Crystal  Space group  Theory  Absorption of a small sphere in water (400 to 700 nm) [μm²/μm³]  Absorption of a small sphere in water (700 to 1350 nm) [μm²/μm³]
GeTeSe  Immm  r2SCAN+rVV10  7.3  6.3
Al₈GaZn₂  C2/m  DFT-r2SCAN  3.0  1.0